With HSE, we obtain for a Hf atom (bonded to 7 O at 2.03 to 2.23 Å; 6.4 Å into the orthorhombic Hf0.5Zr0.5O2 from the interface) in a stack of orthorhombic Hf0.5Zr0.5O2(100) on amorphous SiO2 (remark: one small model of the interface; the alloy is an ordered stand-in) an intrinsic-atomic-orbital (IAO) charge of Hf (ground state) of 1.54 e.